Computed values

| crystal | case | method | remark | result |
|---|---|---|---|---|
| bare Ge(100) slab with p(2×2) dimer buckling | surface Ge atom (bonded to 3 Ge, and to O of the adsorbate; 3.2 Å below the adsorbate-free surface's top heavy atom) beside reacted O3 (split into O (on Ge) and O2 (on Ge)), adsorption density 0.78 nm⁻² | r²SCAN ΔSCF on r²SCAN+rVV10 geometries | a 3p hole stands in for the 3d one; other products may be lower | Ge 3d5/2 binding energy (referenced to the vacuum level of the adsorbate-free surface, calibrated to one measured line) 34.40 eV; XPS chemical shift of Ge 3d5/2 from the substrate component 0.60 eV; initial-state component of the Ge 3d5/2 binding energy shift with respect to the substrate line 0.47 eV; Ge 3d5/2 XPS shift due to final-state effects, measured from the substrate's own peak 0.13 eV |
| Si0.5Ge0.5(100)-(2×1), with one H on each dimer atom | surface Ge atom (bonded to 2 Ge and Si; 0.2 Å above the adsorbate-free surface's top heavy atom) beside reacted 1,3-dimethylimidazol-2-ylidene (turned into C5H9N2 (with H from the slab, with no bond to the surface)), coverage 0.82 per nm² | HSE06 ΔSCF on r²SCAN+rVV10 geometries | one random arrangement of the alloy; a 3p hole stands in for the 3d one; other products may be lower | Ge 3d5/2 binding energy (referenced to the vacuum level of the adsorbate-free surface, calibrated to one measured line) 33.28 eV; XPS chemical shift of Ge 3d5/2 from the substrate component -0.40 eV |